Calculated properties

We ran PBEsol on Co2Ni3Si10 (R-3m, rhombohedral) and found that its lattice constant a is 3.774 Å, its lattice constant c is 46.42 Å, its density is 5.001 g/cm³, its mean distance to the nearest neighbour is 2.284 Å, its shortest distance from Ni to its first shell of neighbours is 2.299 Å and its longest distance from Ni to its first shell of neighbours is 2.403 Å.